Calculated properties

At the r²SCAN level, Ga9K2Cs (space group I-4m2) shows a nearest neighbours (Ga–Ga) of 2.44 Å, a nearest neighbours (Cs–Ga) of 3.62 Å and a nearest neighbours (K–Ga) of 3.66 Å.
At the r²SCAN level, SrMgAu2Zn2 (space group P-3m1) shows a nearest neighbours (Au–Zn) of 2.59 Å, a nearest neighbours (Mg–Zn) of 2.92 Å and a nearest neighbours (Sr–Au) of 3.40 Å.